Calculated properties

Formula; Space group; Case; Functional; Result
Y2CrAgC; P4/mmm; Zr substituting for Y, 1 in 12; r²SCAN; "lattice constant a 4.987 Å; cell parameter along the c axis 3.890 Å; average distance from the dopant site to its 2 nearest neighbors 2.387 Å; change in cell volume per atom -1.401 %"
magnesium zinc oxide (MgZn2O3); Pm; Cd-for-Zn substitution (site 4 of 4), 1 in 16; r²SCAN; "lattice constant a 5.581 Å; lattice constant b 3.246 Å; cell parameter along the c axis 7.923 Å; average distance from the dopant site to its 4 nearest neighbors 2.167 Å; change in cell volume per atom 1.379 %"